sX-LDA run on HfTiWN3 (I4mm, tetragonal) finished: calculated band gap Eg = 0.0 eV
SevenNet-l3i5 (machine-learned potential) run on KRb3Cl4F4 (Amm2) finished: bulk modulus = 17 GPa